Relaxed structures from a DFT study of C on Al's site in InAl7N8 (Cm)

They can include metastable forms and reference structures, such as a clean host or a free molecule. Learned potentials proposed many of the starting structures, and made any amorphous part.

A periodic cell (Al27CIn4N32, charge -1), relaxed in r2SCAN with forces of up to 0.34 eV/Å left:
64
Lattice="-5.0701 6.3149 5.4776 5.0701 6.3149 -5.4776 -5.1002 6.3149 -5.4806" pbc="T T T"
Al -0.072 10.964 -8.163
N -0.736 9.363 -7.439
Al -2.619 9.46 -7.318
Al -2.457 12.574 -7.273
Al -2.588 15.707 -7.334
N -0.642 12.348 -7.137
N -2.974 6.308 -5.453
N -3.117 9.494 -5.479
In -0.02 9.474 -5.481
N -3.146 15.765 -5.467
Al -0.031 6.278 -5.447
N 1.941 6.325 -5.416
N 2.103 9.446 -5.431
N -3.019 12.623 -5.448
Al -0.077 12.577 -5.416
Al -5.121 15.769 -5.435
In -5.085 6.348 -5.332
Al -5.049 9.523 -5.298
N -0.689 7.761 -4.474
Al -2.561 7.917 -4.549
N -5.814 11.028 -4.511
Al -2.523 11.061 -4.508
Al -2.557 14.185 -4.503
N -5.76 14.304 -4.469
N -5.771 17.22 -4.453
Al 2.562 7.892 -4.432
N -0.656 11.127 -4.372
N -5.692 8.06 -4.277
C -4.834 8.758 -3.214
N -3.447 8.055 -2.806
Al -5.034 10.93 -2.829
N -3.213 4.678 -2.724
Al -0.067 4.731 -2.729
N 1.854 4.733 -2.714
N 1.865 7.821 -2.676
Al -0.048 7.854 -2.732
N -3.137 11.082 -2.692
Al -5.099 14.148 -2.725
N -3.18 14.217 -2.689
Al -0.01 11.057 -2.647
N -5.734 9.332 -2.088
N -0.861 6.326 -2.02
Al -2.834 6.343 -1.856
N -0.681 12.636 -1.851
Al -2.493 3.149 -1.79
N -0.575 3.151 -1.754
N -0.605 9.44 -1.799
Al -2.526 9.503 -1.836
N -5.65 12.546 -1.822
Al -7.574 12.592 -1.817
Al -2.576 12.645 -1.788
In -0.029 6.34 -0.095
In -5.088 9.364 -0.085
N -3.2 6.323 0.039
N -2.978 9.459 -0.002
Al -2.562 4.747 0.953
Al -2.544 7.881 0.959
Al -7.613 11.026 0.955
Al -2.554 11.033 0.971
N -5.731 11.087 0.967
N -5.754 7.75 1.059
N -3.159 4.71 2.792
N -3.17 7.847 2.773
Al -5.085 7.872 2.805
